ωB97M-V//ωB97X-D3(BJ) run on gas-phase dissociative electron attachment e⁻ + CoCp(CO)(PH3) → Co(CO)(PH3)⁻ + Cp (remark: not checked against measurements; the double hybrid and the other functionals disagree; a ground state's spin is unsure; spin-contaminated; a structure keeps a stray imaginary mode) finished: reaction threshold energy from thermochemistry at 0 K = 3.22 eV
B2GP-PLYP-D3(BJ)//ωB97X-D3(BJ) run on gas-phase dissociative electron attachment e⁻ + GeCl(OEt) → Ge(OEt)⁻ + Cl (remark: not checked against measurements) finished: reaction threshold energy from thermochemistry at 0 K = 3.67 eV
PBE0-D3(BJ)//ωB97X-D3(BJ) run on gas-phase dissociative ionization e⁻ + BH(NHMe)2 → B(NHMe)2 + H⁺ + 2 e⁻ (remark: not checked against measurements) finished: reaction threshold energy from thermochemistry at 0 K = 18.02 eV
PBE0-D3(BJ)//ωB97X-D3(BJ) run on gas-phase dissociative ionization e⁻ + B(iPr)Cl2 → BCl2⁺ + iPr + 2 e⁻ (remark: not checked against measurements) finished: reaction threshold energy from thermochemistry at 0 K = 11.48 eV
CCSD(T)//ωB97X-D3(BJ) run on dissociative attachment process e + CF3NO → F⁻ + CF2NO in the gas phase, parent molecule: trifluoronitrosomethane (remark: not checked against measurements) finished: reaction threshold energy from thermochemistry at 0 K = 1.07 eV
B2GP-PLYP-D3(BJ)//ωB97X-D3(BJ) run on gas-phase dissociative electron attachment e⁻ + HfCl(OMe)2 → HfCl(OMe)⁻ + OCH3 (remark: not checked against measurements) finished: reaction threshold energy from thermochemistry at 0 K = 4.41 eV
ωB97M-V//ωB97X-D3(BJ) run on gas-phase dissociative ionization e⁻ + InCl2(OPh) → InCl(OPh) + Cl⁺ + 2 e⁻ (remark: not checked against measurements) finished: reaction threshold energy from thermochemistry at 0 K = 16.68 eV
ωB97M-V//ωB97X-D3(BJ) run on the gas-phase dissociative electron attachment e⁻ + SnFBr3 → SnFBr2⁻ + Br (remark: not checked against measurements) finished: reaction threshold energy from thermochemistry at 0 K = -1.13 eV
PBE0-D3(BJ)//ωB97X-D3(BJ) run on gas-phase dissociative electron attachment e⁻ + TiCpBr3 → TiBr3⁻ + Cp (remark: not checked against measurements) finished: reaction threshold energy from thermochemistry at 0 K = 0.88 eV
r2SCAN-D4//ωB97X-D3(BJ) run on gas-phase dissociative electron attachment e⁻ + Htfac → CH3C(O)CHC(CF2)OH + F⁻, parent molecule: trifluoroacetylacetone (enol) (remark: not checked against measurements) finished: reaction threshold energy from thermochemistry at 0 K = 1.42 eV
PBE0-D3(BJ)//ωB97X-D3(BJ) run on gas-phase dissociative ionization e⁻ + Ge(vinyl)2 → Ge(vinyl)⁺ + C2H3 + 2 e⁻ (remark: not checked against measurements) finished: reaction threshold energy from thermochemistry at 0 K = 10.01 eV
ωB97M-V//ωB97X-D3(BJ) run on gas-phase dissociative electron attachment e⁻ + Ga(OEt)3 → Ga(OEt)2 + OEt⁻ (remark: not checked against measurements) finished: reaction threshold energy from thermochemistry at 0 K = 2.15 eV